Computed values

Within DFT-PBE, ZrSi7C4Ge4 (P3m1) is found to have a density of states within about 0.4 eV of the Fermi level of 0.342 states/eV per atom.
Within DFT-PBE, SiC (P6_3/mmc) (+2% axial strain along [11-20] at fixed cross-section) is found to have a mean distance to the nearest neighbour of 2.038 Å, a shortest distance from C to its first shell of neighbours of 2.038 Å and a longest distance from C to its first shell of neighbours of 2.061 Å.
A two-dimensional crystal of InSbSeTe2 (in-plane εxx = εyy = +1.5%) was studied in DFT-PBE, where its calculated smallest direct gap equals 0.928 eV.
Within PET-OMAD-S (machine-learned potential), ZrCd2 (I4/mmm) (biaxial ε∥ = +3%, (001) plane) is found to have a volume of 20.7 Å³/atom.
Li8HfO6 (R-3) (at 12 GPa) was studied in DFT-PBEsol, where its volume equals 7.9 Å³/atom.
BaSrZr2O6 (R3m) was studied in MACE-MPA-0 (machine-learned potential), where its volume equals 15.1 Å³/atom.
Within DFT-PBEsol, Pb3SnHf2O9 (P4/mmm) is found to have a density of 9.994 g/cm³, a mean distance to the nearest neighbour of 2.210 Å, a lattice constant a of 4.105 Å, a lattice constant c of 12.24 Å and a mean distance from the Hf site to its 6 nearest neighbours of 2.051 Å.
Within DFT-PBE, Zr5Bi3As (P6_3/mcm) is found to have a volume of 22.7 Å³/atom.
GeSiO4 (P2_1) (biaxial ε∥ = +1.5%, (001) plane) was studied in DFT-PBE, where its mean electron mass equals 0.60 m_e.
C2GeSi (C2/m) (under an applied pressure of 6 GPa) was studied in GFN1-xTB (tight binding), where its volume equals 11.3 Å³/atom.
Within DFT-PBE, Sc3InN4 (C2/m) (-3% biaxial strain in the (001) plane) is found to have a mean electron mass of 0.41 m_e.
Within DFT-PBE, Sn3Si5 (P3m1) is found to have a density of states within about 0.2 eV of the Fermi level of 0.070 states/eV per atom.